First-principles data

- ordered Mg0.5Cd0.5S (space group #160): DFT-r2SCAN mean electron mass 0.23 electron masses
- RbKCoO3 (space group #11): r2SCAN+U shifted to the HSE06 gap theoretical onset above band gap 0.31 eV, onset of direct absorption at 10 per μm 2.81 eV, direct absorption at 589 nm 0.00 per μm, efficiency of an ideal solar cell 0.5 μm thick by direct absorption 11.1 %
- ordered K0.625Na0.375Cl (space group #166): r2SCAN+rVV10 electron density of states mass 0.43 m_e, effective density of conduction states at 300 K 7.2e+18 per cm³, distance to the next conduction band 1.22 eV, hole mass 3.7 m_e, hole density of states mass 6.4 m_e, effective density of valence states at 300 K 4.1e+20 per cm³
- Y2NiCu2 (space group #12): DFT-r2SCAN states at the Fermi level per eV per atom of its element (Y 4d) 0.82, states at the Fermi level per eV per atom of its element (Ni 3d) 0.36, states at the Fermi level per eV per atom of its element (Cu 3d) 0.072
- Tb2NiAs2 (space group #194): DFT-r2SCAN unscreened plasma energy of free electrons 2.13 eV, least unscreened plasma energy over polarisations 1.64 eV, lowest plasmon 16.61 eV, sunlight absorbed by an opaque piece 57 %, daylight through a 10 nm film 34 %, width of hyperbolic range 0.13 eV
- GeAs4Te7 (space group #164): r2SCAN+rVV10 bulk over shear modulus 1.44, longitudinal sound speed 3.38 km/s, transverse sound speed 2.03 km/s, mean sound speed 2.24 km/s, Debye temperature 221 K, minimum lattice thermal conductivity 0.45 W/(m K)
- NaLiThS3 (space group #11): DFT-r2SCAN mean electron mass 1.10 electron masses
- Co2GaGe2 (space group #164): DFT-r2SCAN mean Bader charge (Co) -0.30 e, mean Bader charge (Ga) 0.40 e, mean Bader charge (Ge) 0.10 e
- Ca3UZr2N6 (space group #12): DFT-r2SCAN field gradient Vzz (Zr) 3.51 ×10²¹ V/m², field gradient's asymmetry (Zr) 0.06, quadrupole coupling size (Zr) 14.9 MHz, highest NQR line (Zr) 4.48 MHz
- SrRuSbO6 (space group #149): DFT-r2SCAN largest spin moment within a sphere 1.57 μB
- Ca3LaTe4 (space group #65): r2SCAN+rVV10 absorption of a small sphere in water (400 to 700 nm) 1.9 μm²/μm³, absorption of a small sphere in water (700 to 1350 nm) 11 μm²/μm³
- Ba3Mg20In14 (space group #221): DFT-r2SCAN states at the Fermi level 0.38 per eV per atom